Task: estimate the detailed balance with unit sticking on rev-vdW-DF2 result for AlHCl₂ adsorbed on the (10-11) facet of Ni₂Al₃ with Al as the terminating layer (remark: this method missed its lab check on binding energies).
Answer: log10 of the desorption rate constant in s⁻¹ (200 °C) -7.8, log10 of the desorption rate constant in s⁻¹ (300 °C) -3.5 and log10 of the desorption rate constant in s⁻¹ (400 °C) -0.6

Q: What does detailed balance with unit sticking on r2SCAN+rVV10//rev-vdW-DF2 give for Al(C2H5)2(acac) adsorbed on Al/Cu-terminated η2-CuAl(001) (axes b < c < a) (acac: acetylacetonate) (remark: the same calculation in rev-vdW-DF2 missed its lab check on binding energies)?
A: The log10 of the desorption rate constant in s⁻¹ (200 °C) is -5.0, the log10 of the desorption rate constant in s⁻¹ (300 °C) is -0.5 and the log10 of the desorption rate constant in s⁻¹ (400 °C) is 2.6.

Task: estimate the detailed balance with unit sticking on RPBE//rev-vdW-DF2 result for AlHI₂ adsorbed on Al/Cu-terminated θ-CuAl₂ (101) slab (remark: the same calculation in rev-vdW-DF2 missed its lab check on binding energies).
Answer: log10 of the desorption rate constant in s⁻¹ (200 °C) 8.2, log10 of the desorption rate constant in s⁻¹ (300 °C) 9.6 and log10 of the desorption rate constant in s⁻¹ (400 °C) 10.6

Task: estimate the detailed balance with unit sticking on rev-vdW-DF2 result for cyclo[C(CH₃)(SiCl₃)CHCHCHCH](ads) on HfSi(210) (Si-terminated, axis convention b < c < a) (remark: this method missed its lab check on binding energies).
Answer: log10 of the desorption rate constant in s⁻¹ (200 °C) 6.1, log10 of the desorption rate constant in s⁻¹ (300 °C) 8.3 and log10 of the desorption rate constant in s⁻¹ (400 °C) 9.8